GaAl3N2P2 (Cmm2, No. 35)
functional: DFT-PBEsol
incompressibility: 122 GPa

Ag2Pd6ZrHf3 (I4mm, No. 107)
functional: DFT-PBEsol
incompressibility: 167 GPa